Simulation summary

When the reaction Y-O-H* + InMe3 → Y-O-InMe2* + CH4 (next cycle's ligand exchange; following O-H* + YCp3 → O-Y(C5H5)2* + CpH and then O-Y(C5H5)2* + H2O → O-Y(C5H5)(OH)* + CpH and then O-Y(C5H5)(OH)* + H2O → O-Y(OH)2* + CpH; the grafted Y is bonded to three O and one OH of the surface) on α-cristobalite SiO2(101) with a single-silanol density of 4.9 nm⁻² (slab area 1.63 nm² per cell) is calculated with transition-state theory on HSE06-D3(BJ)//r2SCAN+rVV10 (remark: r2SCAN+rVV10 missed its lab check on barriers; a surface group had already gained or lost an atom, unlike in the equation; the reference surface relaxed to a lower form; the starting fragment isn't quite the equation's), the log10 of the rate of crossing the barrier in s⁻¹ (from the gas at 1 Torr, per free site, 200 °C) is -0.9, the log10 of the rate of crossing the barrier in s⁻¹ (from the gas at 1 Torr, per free site, 300 °C) is -0.8, the log10 of the rate of crossing the barrier in s⁻¹ (from the gas at 1 Torr, per free site, 400 °C) is -0.8, the log10 of the rate constant of crossing the barrier in s⁻¹ (from the adsorbed state, 100 °C) is -2.7, the log10 of the rate constant of crossing the barrier in s⁻¹ (from the adsorbed state, 200 °C) is 0.7 and the log10 of the rate constant of crossing the barrier in s⁻¹ (from the adsorbed state, 300 °C) is 2.8. When the reaction GeH3SiH3(g) → GeH3* + SiH3* (dissociative adsorption) at two bonded surface atoms (bare Ge and bare Ge) on Ge(110) surface with its remaining dangling bonds terminated by H (periodic surface cell, 1.36 nm²) is calculated with transition-state theory on RPBE//r2SCAN+rVV10 (remark: r2SCAN+rVV10 missed its lab check on barriers; a lower path may exist), the log10 of the rate of crossing the barrier in s⁻¹ (from the gas at 1 Torr, per free site, 300 °C) is -7.4, the log10 of the rate of crossing the barrier in s⁻¹ (from the gas at 1 Torr, per free site, 400 °C) is -6.1 and the log10 of the rate of crossing the barrier in s⁻¹ (from the gas at 1 Torr, per free site, 500 °C) is -5.1.